Cr3Al in Pm-3n by DFT (r2SCAN) => G-modulus 70 GPa, Young modulus 166 GPa